Crystal; Symmetry; Theory; Minimum direct G0W0 band gap (r2SCAN starting point) [eV]; Difference between the direct and fundamental band gaps (G0W0 from r2SCAN) [eV]
calcite-type BO3Sc; R-3c; G0W0@r²SCAN; 7.61; 0.00